{"formula": "tin germanide (SnGe₅)", "sg": "Imm2", "case": "biaxial ε_∥ = +3%, (010) plane", "xc": "r²SCAN", "cell parameter a [Å]": 4.240, "b-axis lattice constant [Å]": 12.21, "unit-cell edge length c [Å]": 6.010, "density ρ [g/cm3]": 5.142, "average distance from each atom to its closest neighbor [Å]": 2.513, "shortest Ge–neighbor distance in the first coordination shell [Å]": 2.481}
{"formula": "intermetallic MgTiRu₂", "sg": "P4/mmm", "xc": "r²SCAN", "phonon-induced electrical resistivity parallel to the basal plane at 300 K [μΩ cm]": 14.53, "phonon-limited resistivity along the c axis at 300 K [μΩ cm]": 18.59, "electron-phonon mass enhancement parameter λ": 0.530, "electronic mean free path at T = 300 K [nm]": 5.376}
{"formula": "hafnium rhodium phosphide (HfRhP)", "sg": "F4̄3m", "xc": "DFT-LDA", "harmonic mean of the directional hole effective masses [mₑ]": 0.331, "Hill shear modulus [GPa]": 62.75, "Young's modulus (Voigt–Reuss–Hill average) [GPa]": 169.8, "elastic modulus C11 [GPa]": 249.6, "elastic modulus C12 [GPa]": 163.1}
{"formula": "InB₃As₄", "sg": "P4̄m2", "xc": "PET-MAD-S 1.6 (machine-learned potential)", "remark": "without LO-TO splitting", "top zone-centre optical mode [cm^-1]": 673}
{"formula": "intermetallic Sr₆Mg₃ZnCu₂", "sg": "Cmmm", "xc": "PET-MAD-S 1.6 (machine-learned potential)", "bulk modulus K [GPa]": 26}
{"formula": "lead titanium oxide (PbTi₄O₉)", "sg": "C2", "xc": "r2SCAN+rVV10", "V/N [Å3/atom]": 13.5}
{"formula": "SiAsS", "sg": "P1̄", "case": "+2.4% strain applied along the [100] axis", "xc": "rVV10", "remark": "without LO-TO splitting", "top zone-centre optical mode [cm^-1]": 499}
{"formula": "Ca2MgSe3", "sg": "P-3m1", "xc": "HLE17", "harmonic mean of the directional hole effective masses [mₑ]": 0.554}